Simulation summary

Calculations on TiP2O6F2 in P-3 (P = 1.5 GPa) with HSE06+D3 yield an atomic volume of 12.4 Å3/atom.

With r²SCAN, we obtain for LiAg2PSe4 in I-4 a hole conductivity effective mass (directional harmonic mean) of 0.887 mₑ.

Calculations on ZrNb2Pt in Ama2 (at 3 GPa) with PBEsol yield a density of states N(E) averaged over approximately EF ± 0.2 eV of 0.670 states/eV per atom.

With HSE06, we obtain for MnPtP in P4/nmm a calculated VBM–CBM gap of 0.00 eV.

With r²SCAN, we obtain for AuIn2 in Fm-3m (-1.5% biaxial strain in the (110) plane) a density of states N(E) averaged over approximately EF ± 0.2 eV of 0.328 states/eV per atom, an average Fermi velocity of 11.95 10⁵ m/s and an average in-plane stress (tensile positive) of -1.199 GPa.

Calculations on Zr3TiO8 in I-42m (+1.6% biaxial strain in the (001) plane) with HSE06 yield an a-axis lattice constant of 5.107 Å, a lattice parameter c of 10.33 Å, a ρ_calc of 5.541 g cm⁻³, a mean nearest-neighbour (NN) spacing of 1.989 Å, a shortest Ti–X distance (X in the first shell) of 1.852 Å and a maximum distance from Ti to its first-shell neighbors of 1.852 Å.

With PBEsol, we obtain for LiMgPdPb in F-43m (remark: without LO-TO splitting) a top zone-centre optical mode of 316 cm^-1.

With r²SCAN, we obtain for HfGeO4 in C2/m (in the unit cell of TiGeO4) a median energy of optical excitations of 11.03 eV.

With r²SCAN, we obtain for Ga4NP2As in Pm an atomic volume of 18.3 Å3/atom.

With vdW-DF-C09, we obtain for ScCoC2 in Amm2 (remark: doubtful) an average Fermi velocity of 2.429 10⁵ m/s.

With HSEsol, we obtain for Fe9Al2Ga in C2/c (remark: doubtful: the cells may be in different spin or electronic states, so their differences needn't come from the stated change) a net spin moment of 2.01 μ_B/atom.

Calculations on Ba2GaNbO6 in P4/mmm (-0.8% uniaxial strain parallel to [100]) with DD-RSH-CAM yield a calculated VBM–CBM gap of 3.09 eV.

Calculations on MnNi5Ga4 in P4/mmm (at 5 GPa) with SOGGA yield a net spin moment of 0.41 μ_B/atom.

With PET-MAD-S 1.6 (machine-learned potential), we obtain for Cd6STe5 in P3m1 a compression modulus of 39 GPa.

Calculations on DyGaH4F2 in I4/mmm with SevenNet-0 (machine-learned potential) yield a formation energy of -1.10 eV per atom.

Calculations on Rh2CoBi in I4/mmm (120-degree spiral spin configuration) with r²SCAN yield a net spin moment of 0.00 μ_B/atom.

With WC, we obtain for K2SiAsP in Ima2 (-0.8% uniaxial strain parallel to [001]) a calculated Eg^dir of 1.536 eV.

With r²SCAN, we obtain for Ag2CuAl in P4/mmm (on the lattice of Ni2CuAl) an elastic Debye temperature θD of 441.7 K.

Calculations on Cs3Ag2Cl3IBr in I-4m2 with PET-MAD-S 1.6 (machine-learned potential) yield an atomic volume of 39.3 Å3/atom.

With PET-OMat-S (machine-learned potential), we obtain for Ag2SnTiTe4 in Fmm2 a Voigt–Reuss–Hill shear modulus of 4.53 GPa, a VRH-averaged elastic modulus E of 12.92 GPa, a VRH Poisson's ratio of 0.426, a longitudinal sound velocity vl (polycrystalline) of 2.567 km/s, an isotropic aggregate VS of 0.920 km/s and an elastic Debye temperature θD of 95.46 K.

With M06-SX, we obtain for corundum-type In2O3 in R-3c a calculated Eg^dir of 3.068 eV. Experiment gives In2O3 (cubic, Ia-3) a band gap of 2.8 eV (direct).

Calculations on Ba2La2O5 in P21/c ((001) biaxial strain, ε∥ = +1.5%, ε⊥ = 0) with HSE06 yield a calculated VBM–CBM gap of 5.22 eV.

With PBEsol, we obtain for Cr6WSi in Pm-3 (remark: without LO-TO splitting) a top zone-centre optical mode of 375 cm^-1.

Calculations on Pd2AuNiSn4 in P-3m1 with r²SCAN yield a calculated VBM–CBM gap of 0.00 eV.